## Ba₄AuAsO [#63]
r2SCAN+rVV10 results
mean Bader charge (Ba): 1.27 e
mean Bader charge (Au): -1.69 e
mean Bader charge (As): -1.90 e
mean Bader charge (O): -1.48 e